{"compound": "the reactant complex of the gas-phase ligand exchange ZrCl4 + In(CH3)3 → Zr(CH3)Cl3 + In(CH3)2Cl", "system": "singlet", "method": "PBE0-D3(BJ)//ωB97X-D3(BJ)", "remark": "not checked against measurements", "enthalpy at 298 K relative to the separated reactants [kJ/mol]": -31.0}
{"compound": "reactant complex of the gas-phase abstraction Ru(PhEt)(chd) + F → Ru(cyclo[CH2CHCHCHCHCH])(PhEt) + HF", "system": "doublet; PhEt: ethylbenzene, chd: 1,3-cyclohexadiene", "method": "PBE0-D3(BJ)//ωB97X-D3(BJ)", "remark": "not checked against measurements", "enthalpy at 298 K relative to the separated reactants [kJ/mol]": -232.7}
{"compound": "In(C2H5)2Cl···Zn(C2H5)Cl product complex formed by gas-phase ligand exchange between In(C2H5)Cl2 and Zn(C2H5)2", "system": "2S+1 = 1", "method": "PBE0-D3(BJ)//ωB97X-D3(BJ)", "remark": "not checked against measurements", "enthalpy at 298 K relative to the separated reactants [kJ/mol]": -145.3}
{"compound": "reactant complex of the gas-phase abstraction Rh(EtCp)(CO)2 + Cl → Rh(cyclo[C(CH2CH2)CHCHCHCH])(CO)2 + HCl", "system": "spin-1/2 state", "method": "PW6B95-D3(BJ)//ωB97X-D3(BJ)", "remark": "not checked against measurements", "enthalpy at 298 K relative to the separated reactants [kJ/mol]": -152.9}
{"compound": "pre-reactive complex of HN(CH3)2 and Co(acac)2 on the gas-phase protolysis path eliminating acacH to give Co(N(CH3)2)(acac)", "system": "quartet; Hacac: acetylacetone (enol), acac: acetylacetonate", "method": "r2SCAN-D4//ωB97X-D3(BJ)", "remark": "not checked against measurements", "enthalpy at 298 K relative to the separated reactants [kJ/mol]": -52.4}
{"compound": "intermediate of the gas-phase ligand exchange Sc(Me-amd)Cp2 + BH3 → ScHCp2 + BH2N(C(CH3)(NCH3))(CH3)", "system": "singlet, with both the old and the new bonds; Me-amd: N,N'-dimethylacetamidinate", "method": "r2SCAN-D4//ωB97X-D3(BJ)", "remark": "not checked against measurements", "enthalpy at 298 K relative to the separated reactants [kJ/mol]": -163.4}
{"compound": "intermediate of the gas-phase ligand exchange Ni(tmeda)Cl2 + AlI3 → Ni(tmeda)ClI + AlClI2", "system": "triplet, with both the old and the new bonds; tmeda: tetramethylethylenediamine", "method": "ωB97M-V//ωB97X-D3(BJ)", "remark": "not checked against measurements", "enthalpy at 298 K relative to the separated reactants [kJ/mol]": -139.5}
{"compound": "reactant-side complex (gas-phase protolysis, VCl4 + H2O2 → V(OOH)Cl3 + HCl)", "system": "spin-1/2 state", "method": "ωB97M-V//ωB97X-D3(BJ)", "remark": "not checked against measurements", "enthalpy at 298 K relative to the separated reactants [kJ/mol]": -34.3}
{"compound": "reactant-side complex (gas-phase protolysis, Ta(NH2)3Br2 + NH3 → Ta(NH2)4Br + HBr)", "system": "2S+1 = 1", "method": "PW6B95-D3(BJ)//ωB97X-D3(BJ)", "remark": "not checked against measurements", "enthalpy at 298 K relative to the separated reactants [kJ/mol]": -83.8}
{"compound": "pre-reaction complex of the gas-phase oxidative addition Mo(C6H6)(CO)2 + HI → MoH(C6H6)I(CO)2", "system": "2S+1 = 1", "method": "PBE0-D3(BJ)//ωB97X-D3(BJ)", "remark": "not checked against measurements", "enthalpy at 298 K relative to the separated reactants [kJ/mol]": -88.5}
{"compound": "Ru(C2H5)F4···Al(C2H5)2F product complex formed by gas-phase ligand exchange between RuF5 and Al(C2H5)3", "system": "quartet state", "method": "r2SCAN-D4//ωB97X-D3(BJ) (ωB97X-V for some structures)", "remark": "not checked against measurements", "enthalpy at 298 K relative to the separated reactants [kJ/mol]": -470.3}
{"compound": "the reactant complex of the gas-phase abstraction Ru(MeCp)2 + O → Ru(cyclo[C(CH2)CHCHCHCH])(MeCp) + OH", "system": "triplet", "method": "PW6B95-D3(BJ)//ωB97X-D3(BJ)", "remark": "not checked against measurements", "enthalpy at 298 K relative to the separated reactants [kJ/mol]": -46.1}
{"compound": "reactant complex of the gas-phase abstraction MoH2(EtCp)2 + OH → MoH2(cyclo[C(CHCH3)CHCHCHCH])(EtCp) + H2O", "system": "spin-1/2 state", "method": "ωB97M-V//ωB97X-D3(BJ)", "remark": "not checked against measurements", "enthalpy at 298 K relative to the separated reactants [kJ/mol]": -137.2}
{"compound": "intermediate of the gas-phase addition MoO2(acac)2 + NH3 → Mo(NH2O)(acac)2(OH)", "system": "singlet, whose only reacting bonds are the old H-N and the new N-O; acac: acetylacetonate", "method": "PW6B95-D3(BJ)//ωB97X-D3(BJ)", "remark": "not checked against measurements", "enthalpy at 298 K relative to the separated reactants [kJ/mol]": 220.0}
{"compound": "product complex of the gas-phase ligand exchange Rh(acac)(cod) + BCl3 → Rh(cod)Cl + BCl2OC(CH3)(CHC(CH3)(O))", "system": "singlet; acac: acetylacetonate, cod: 1,5-cyclooctadiene", "method": "r2SCAN-D4//ωB97X-D3(BJ)", "remark": "not checked against measurements", "enthalpy at 298 K relative to the separated reactants [kJ/mol]": -135.4}
{"compound": "reactant complex of the gas-phase ligand exchange Co(acac)2 + BCl3 → Co(acac)Cl + BCl2OC(CH3)(CHC(CH3)(O))", "system": "quartet; acac: acetylacetonate", "method": "PW6B95-D3(BJ)//ωB97X-D3(BJ)", "remark": "not checked against measurements", "enthalpy at 298 K relative to the separated reactants [kJ/mol]": -25.3}
{"compound": "pre-reaction complex of the gas-phase ligand exchange Pt(CH3)Cl(CO)2 + Al(CH3)3 → Pt(CH3)2(CO)2 + Al(CH3)2Cl", "system": "2S+1 = 1", "method": "ωB97M-V//ωB97X-D3(BJ)", "remark": "not checked against measurements", "enthalpy at 298 K relative to the separated reactants [kJ/mol]": -55.8}
{"compound": "reactant complex of the gas-phase protolysis Ru(acac)2(CO)2 + HCl → Ru(acac)Cl(CO)2 + Hacac", "system": "singlet; Hacac: acetylacetone (enol), acac: acetylacetonate", "method": "ωB97M-V//ωB97X-D3(BJ)", "remark": "not checked against measurements", "enthalpy at 298 K relative to the separated reactants [kJ/mol]": -32.7}
{"compound": "intermediate in the gas-phase exchange of ligands between RhCl(PF3)2 and SiH(CH3)3 to give RhH(PF3)2 and SiCl(CH3)3", "system": "2S+1 = 1, sole reacting bonds present: Rh–Cl (reactant side), Rh–H (product side)", "method": "ωB97M-V//ωB97X-D3(BJ)", "remark": "not checked against measurements", "enthalpy at 298 K relative to the separated reactants [kJ/mol]": -96.8}
{"compound": "product complex of the gas-phase ligand exchange Ir(acac)(CO)2 + TiCl4 → IrCl(CO)2 + Ti(acac)Cl3", "system": "singlet; acac: acetylacetonate", "method": "r2SCAN-D4//ωB97X-D3(BJ)", "remark": "not checked against measurements", "enthalpy at 298 K relative to the separated reactants [kJ/mol]": -80.8}
{"compound": "an intermediate of the gas-phase oxidative addition Ru(Me-amd)2(CO) + HI → RuH(Me-amd)2I(CO)", "system": "singlet, with both the old and the new bonds; Me-amd: N,N'-dimethylacetamidinate", "method": "r2SCAN-D4//ωB97X-D3(BJ)", "remark": "not checked against measurements", "enthalpy at 298 K relative to the separated reactants [kJ/mol]": -102.0}
{"compound": "the product complex of the gas-phase ligand exchange SnCl4 + Ga(CH3)3 → Sn(CH3)Cl3 + Ga(CH3)2Cl", "system": "singlet", "method": "PBE0-D3(BJ)//ωB97X-D3(BJ)", "remark": "not checked against measurements", "enthalpy at 298 K relative to the separated reactants [kJ/mol]": -127.7}
{"compound": "HfHCl3···GeH3Cl product complex formed by gas-phase ligand exchange between HfCl4 and GeH4", "system": "2S+1 = 1", "method": "PW6B95-D3(BJ)//ωB97X-D3(BJ)", "remark": "not checked against measurements", "enthalpy at 298 K relative to the separated reactants [kJ/mol]": 100.9}
{"compound": "the product complex of the gas-phase ligand exchange GaH2(C2H5) + AlH3 → GaH3 + AlH2(C2H5)", "system": "singlet", "method": "PBE0-D3(BJ)//ωB97X-D3(BJ)", "remark": "not checked against measurements", "enthalpy at 298 K relative to the separated reactants [kJ/mol]": -145.5}